Computed values

At the DFT (PBEsol) level, delta-TiH2 in Fm-3m shows a mean density of states in a window of roughly ±0.2 eV centred on EF of 0.579 states/eV per atom and a mean Fermi velocity ⟨vF⟩ of 1.909 10⁵ m/s.

At the DFT (PBE) level, fcc Pt (P = 4.5 GPa) shows a mean density of states in a window of roughly ±0.2 eV centred on EF of 1.823 states/eV per atom, a mean Fermi velocity ⟨vF⟩ of 4.234 10⁵ m/s, a Drude ħω_p (rms average over x, y and z) of 8.664 eV and a ⟨ρλ⟩ (orientational average) of 3.531 10⁻¹⁶ Ω m². When Pt (Fm-3m) at ambient pressure is measured, the plasma energy is 5.1 eV.

According to DFT (PBE), tetragonal WSi2 in I4/mmm (-2% biaxial strain in the (001) plane) has a mean density of states in a window of roughly ±0.2 eV centred on EF of 0.101 states/eV per atom, an E_strained − E_unstrained of 18.68 meV atom⁻¹ and a ⟨σ∥⟩ (tension positive) of -10.96 GPa.

According to PBE+D3, Si2CGe in R3m, #160 has a mean density of states in a window of roughly ±0.2 eV centred on EF of 0.094 states/eV per atom.

At the DFT (PBEsol) level, FeNiTe2 in P-3m1, #164 (ε_biax = -4.5% in the (10-10) plane) shows a mean density of states in a window of roughly ±0.2 eV centred on EF of 0.885 states/eV per atom, a mean Fermi velocity ⟨vF⟩ of 3.207 10⁵ m/s, an E_strained − E_unstrained of 50.93 meV atom⁻¹ and a ⟨σ∥⟩ (tension positive) of -11.13 GPa.

According to DFT (PBEsol), Ni2MnGa in I4/mmm, #139 (uniaxially strained by +1.5% along [100]) has a mean density of states in a window of roughly ±0.2 eV centred on EF of 0.489 states/eV per atom, a mean Fermi velocity ⟨vF⟩ of 4.253 10⁵ m/s, a spin polarisation near the Fermi level of -1.49 %, a largest local spin magnetic moment μ_spin of 3.126 μB, an E_strained − E_unstrained of 1.221 meV atom⁻¹ and a uniaxial stress (+ tensile, − compressive) of 2.059 GPa. In experiments on unstrained Ni2MnGa (phase not stated), the ordered moment is 2.8 μB (for Mn, 100 K, polarised neutron diffraction).

According to r2SCAN meta-GGA, Hf2Ti3N5 in R-3m, #166 has a mean density of states in a window of roughly ±0.2 eV centred on EF of 0.395 states/eV per atom.

According to DFT-LDA, CrCoBr4 in Cmmm (at 2 GPa) has a mean density of states in a window of roughly ±0.2 eV centred on EF of 0.819 states/eV per atom, a spin polarisation near the Fermi level of 99.64 % and a largest local spin magnetic moment μ_spin of 3.120 μB.

At the PBE+SOC level, rock-salt ZrN in Fm-3m shows a mean density of states in a window of roughly ±0.2 eV centred on EF of 0.337 states/eV per atom and a mean Fermi velocity ⟨vF⟩ of 10.06 10⁵ m/s.

According to DFT (PBEsol), CoFeB in Ima2 (-1.6% biaxial strain in the (001) plane) has a mean density of states in a window of roughly ±0.2 eV centred on EF of 0.756 states/eV per atom, a spin polarisation near the Fermi level of -23.70 %, a largest local spin magnetic moment μ_spin of 1.883 μB and a ⟨σ∥⟩ (tension positive) of -7.596 GPa.

At the r2SCAN meta-GGA level, Ti2InS3 in P-3m1, #164 (using the Zr2InS3 cell parameters) shows a mean density of states in a window of roughly ±0.2 eV centred on EF of 0.644 states/eV per atom.

According to DFT-LDA, Hg2AsBr in P3m1, #156 has a mean density of states in a window of roughly ±0.2 eV centred on EF of 0.144 states/eV per atom.